Computed values

Crystal, Symmetry, Method, Result
LaCeH2Se2, "P-6m2, no. 187", DFT (r2SCAN), electric field gradient Vzz at La 8.17 ×10²¹ V/m²; asymmetry parameter of the electric field gradient at La 0.03; La NQCC (absolute value) 40.7 MHz; highest pure quadrupole resonance frequency of lanthanum 8.72 MHz; electric field gradient Vzz at Se 2.87 ×10²¹ V/m²; asymmetry parameter of the electric field gradient at Se 0.06
Ca2NiH4, C2/c, r2SCAN shifted to the HSE06 gap, theoretical excess of the optical onset over the energy gap 0.09 eV; direct-transition absorption onset at α = 10 × 10⁴ cm⁻¹ 2.55 eV; direct absorption coefficient at 589 nm 0.00 per μm; ideal solar conversion efficiency of a 0.5 micron thick PV cell without phonon-assisted absorption 16.9 %